First-principles data

Compound, Space group, Method, Formation energy [eV per atom]
francium rubidium telluride (Fr3RbTe2), "P-4m2, no. 115", r²SCAN+rVV10, -1.15